First-principles data

| compound | symmetry | functional | remark | result |
|---|---|---|---|---|
| orthorhombic Rb₂PdSe₂ | No. 71 | r2SCAN+rVV10 | - | formation energy -1.05 eV/atom |
| MgCd7Te8 | F-43m | r2SCAN+rVV10 | - | mean linear thermal expansion at 300 K 4.7 ppm/K; mean linear thermal expansion from 300 to 1000 K 5.0 ppm/K; fully quasi harmonic thermal expansion at 300 K 4.9 ppm/K; mean Gruneisen parameter at 300 K 0.51; thermal pressure at 300 K 0.59 MPa/K; zero point swelling 0.28 % of volume |
| tetragonal Sr₄BiSbO | No. 107 | r2SCAN | signs depend on the cell's orientation | second-harmonic coefficient (d33) 9.76 pm/V; second-harmonic coefficient (d31) -7.72 pm/V |
| monoclinic Ba₂Ta₂O₇ | No. 12 | r2SCAN | - | electron Frohlich coupling 2.71; electron polaron binding 129 meV; electron polaron mass 0.95 m_e; mean longitudinal polar phonon 46 meV |